## clean anatase TiO₂(101) surface, surface Ti atom (bonded to 5 O, and to C of the adsorbate; 0.7 Å below the adsorbate-free surface's top heavy atom; one of 2 alike) beside intact adsorbed MgCp2, coverage 0.86 per nm²
HSE06 ΔSCF on r2SCAN+rVV10 geometries results
remark: its lab check passed, but had no case like this; partly dissociated, with a bond stretched by over 18%; its calibration, in a metal, may not carry over; less sure, as electrons probably drifted into a level that the hole pulls down; less sure for a transition metal in a compound
binding energy Eb of the titanium 2p3/2 level with respect to the vacuum level of the surface without adsorbates (calibrated to one measured line): 463.12 eV